## CrAsS4 (C2/m), started as C2/m (form 2)
TASK results
calculated bandgap: 0.00 eV

## NiY3 (Cmcm)
MACE-MPA-0 (machine-learned potential) results
E_f: -0.22 eV atom⁻¹

## Ru9Al (P-6m2), on the lattice of Ru9Co
PBEsol+DMFT results
calculated bandgap: 0.00 eV

## Hf3Sc5As8 (R-3m)
SevenNet-l3i5 (machine-learned potential) results
atomic volume: 20.3 Å3/atom

## ordered Mn2FeIn0.5Ga0.5 (Pmmm), on the lattice of Mn4Fe2AlGa
vdW-DF-cx results
average DOS within approximately ±0.2 eV of the Fermi level: 0.817 states/eV per atom
spin polarization around the Fermi energy: 3.80 %
maximum atom-resolved spin moment: 2.054 μ_B

## VFeSc2O6 (R3)
hybrid DFT (HSE06) results
maximum atom-resolved spin moment: 4.138 μ_B

## MnReB8 (P2/m)
PET-OMat-S (machine-learned potential) results
bulk modulus B: 261 GPa

## Ga2HgPtBa (I-4m2)
DFT (r2SCAN) results
average DOS within approximately ±0.2 eV of the Fermi level: 0.501 states/eV per atom